r2SCAN+D3(BJ) predicts that Cu-site Sc in Cu₂SrO₂ (space group I4₁/amd, No. 141) (1-in-12 replacement) has a substitution energy of -0.87 eV.
DFT-HSE06 gives Re substituting for Ti in TiRh3 (space group Pm-3m) (25% Re) a density of states within about 0.4 eV of the Fermi level of 0.406 states/eV per atom.
DFT-HSE06 gives Si-site Sn in Sc₃SiC (space group Pm3̄m, No. 221) (1-in-7 replacement) (remark: doubtful: it includes the strain energy of another functional's geometry) a substitution energy of -0.54 eV.
PET-MAD-S 1.6 (machine-learned potential) predicts that ScY₅AsS₅ (space group P1, No. 1) has a transverse speed of sound in a polycrystal of 3.087 km/s and an elastic Debye temperature of 370.4 K.
DFT-r2SCAN gives a neutral S-on-Hg antisite (next to 4 S) in Zn₅Hg₃S₄Te₄ (space group Pm, No. 6) (cell size N_atoms = 32) a mean outward shift of the defect site's first shell of neighbours of -0.131 Å and a largest shift of a host atom of 0.883 Å.
SG4 predicts that the Al₄CuPt (001) surface (space group C2/m, No. 12) (21.1 Å slab) has a density of states within about 0.2 eV of the Fermi level of 0.368 states/eV per atom.
r2SCAN+rVV10 gives a freestanding sheet of CrPO₅ (space group P4/n, No. 85) (1-layer-thick film) an ionization potential of 7.64 eV.
r2SCAN+D3(BJ) predicts that the AlCu₂TeSe₂ (110) surface (space group Cmc2₁, No. 36) (11.9 Å slab) has a density of states within about 0.2 eV of the Fermi level of 0.587 states/eV per atom.